First-principles data

HSE06 gives a neutral Rh-on-Ta antisite (next to 6 Pt, 2 Rh and 4 Ta) in Ta6RhPt5 (space group Immm) (36-atom cell) a density of states within about 0.4 eV of the Fermi level of 0.450 states/eV per atom. r²SCAN gives Ga_B (site 2 of 2) in Al₂B₃N₅ (space group Imm2, #44) (1 in 15) a substitution energy of 1.43 eV. PBEsol predicts that LaYS₃ (space group P2₁/m, #11) has a formation energy of -2.19 eV/atom. r2SCAN+rVV10 gives TiTa2Mo6 (space group P-31m) (remark: doubtful: it includes the strain energy of another functional's geometry) a formation energy of -0.11 eV/atom. SevenNet-0+D3(BJ) (machine-learned potential) predicts that TlAu₃O₆ (space group C2/m, #12) has a volume of 14.3 Å³/atom. r2SCAN+rVV10 gives a neutral H interstitial in PdNb2S6 (space group C2/m) (27-atom cell) a largest shift of a host atom of 0.091 Å. HSE06 predicts that Nb_Ta in TaIr (space group I4₁/amd, #141) (1 in 18) has a density of states within about 0.4 eV of the Fermi level of 0.384 states/eV per atom. OFR2 gives V_Hf× in Hf₂PtS₆ (space group P-3m1, #164) (36-atom cell) (remark: doubtful: the moment doesn't fit the electron count, so bands are partly filled on this k-mesh) a net spin moment of the cell of 2.902 μB and a largest spin moment on one atom of 0.340 μB. r2SCAN+SOC predicts that a (1 1 0) slab of LaScPd₂ (space group P4/mmm, #123) (4.8 Å film) has a density of states within about 0.2 eV of the Fermi level of 0.721 states/eV per atom. HSE06 gives a (1 0 0) slab of Cd₄HgS₃Se₂ (space group Imm2, #44) (8.4 Å film) a mean distance to the nearest neighbour of 2.518 Å, a distance between the film's outermost nuclei of 6.937 Å and a shortest distance between two atoms of 2.474 Å. PBEsol predicts that FeIn₃ (space group P4₂/mnm, #136) has an onset of strong absorption (10 per μm) of 0.610 eV, a reflectance at 589 nm of 52.36 %, a refractive index at 589 nm of 5.381, a refractive index at 193 nm of 0.545 and an extinction coefficient at 193 nm of 2.310. r2SCAN+SOC predicts that Br_Cl (site 2 of 2) in KInCl₃ (space group R3, #146) (16.7% Br) has a theoretical widest gap near the Fermi level of 2.282 eV and a theoretical gap between filled and empty levels of 2.282 eV. BEEF-vdW predicts that a (0 1 0) slab of CuBSSe (space group Cc, #9) (3.6 Å film) (remark: doubtful: it includes the strain energy of another functional's geometry) has a surface energy of 0.15 J/m2. HSE06 gives a (1 0 0) slab of Pb₃Sn₂SeTe₄ (space group I4/mmm, #139) (8.9 Å film) a theoretical band gap of 0.90 eV. r²SCAN gives the (0001) surface of VMo4 (space group R-3m) (13.4 Å film) a work function of 3.91 eV. SevenNet-l3i5 (machine-learned potential) predicts that Ta_Sr in Sr₂Pd₃ (space group C2/c, #15) (1 in 12) has a substitution energy of 2.52 eV. r²SCAN gives SrZrPd₂ (space group P4/mmm, #123) a volume of 22.1 Å³/atom. HSE06 predicts that S_Te in Ag₃TaSe₂Te₂ (space group Cmm2, #35) (1 in 8) has a theoretical widest gap near the Fermi level of 2.105 eV and a theoretical gap between filled and empty levels of 2.105 eV. PBEsol gives Y6C2PS3 (space group C2/m) an elastic Debye temperature of 477.6 K. HSE06 gives Co substituting for Rh in Zr3Rh2PdAl3 (space group P31m) (1 in 6) a density of states within about 0.4 eV of the Fermi level of 0.365 states/eV per atom. PBEsol gives Ti_Sc in RbScGeBr₆ (space group P312, #149) (1 in 6) a substitution energy of 2.31 eV. evGW0@r2SCAN predicts that pyrite PtN₂ has a theoretical widest gap near the Fermi level of 2.223 eV and a theoretical gap between filled and empty levels of 2.223 eV. r2SCAN+D3(BJ) gives a (10-10) slab of Hf₆NO (space group R-3, #148) (8.0 Å film) a density of states within about 0.2 eV of the Fermi level of 0.638 states/eV per atom. r²SCAN predicts that a (1 1 0) slab of TiRu₃RhAl₃ (space group P4mm, #99) (6.4 Å film) has a theoretical band gap of 0.00 eV. r²SCAN gives V_Sr× in Li₂SrAsH (space group Cmcm, #63) (40-atom cell) a mean outward shift of the defect site's first shell of neighbours of 0.078 Å and a largest shift of a host atom of 0.418 Å. PBEsol predicts that a (1 1 0) slab of Ga₂SiSe (space group I-42d, #122) (6.0 Å film) (remark: doubtful: the gap is so narrow that the bands may be crossed or inverted) has a theoretical smallest direct gap of 0.237 eV. HSE06 predicts that LaRhC₂ (space group P4₁, #76) has a theoretical widest gap near the Fermi level of 0.227 eV and a theoretical gap between filled and empty levels of 0.227 eV. PBEsol+D3 predicts that K4LiCuAsSb (space group Cm) has a volume of 29.3 Å³/atom. PBEsol predicts that a (1 1 0) slab of V₄Ru₃Co (space group P4/mmm, #123) (6.3 Å film) has a magnetic moment of 0.10 μB/atom. PBEsol gives TiFe2Ga (space group Fm-3m) a density of states within about 0.4 eV of the Fermi level of 0.907 states/eV per atom, a spin polarisation near the Fermi level of -53.36 % and a largest spin moment on one atom of 0.580 μB. r²SCAN gives Li substituting for Ga (site 2 of 2) in Ag12Ga3Sn (space group P4/mmm) (1 in 6) a mean distance from the doped site to its 12 nearest neighbours of 2.888 Å and a change in volume per atom of -0.218 %. SevenNet-0 (machine-learned potential) predicts that Si₆CSn₄Ge (space group P1, #1) has a formation energy of 0.26 eV/atom.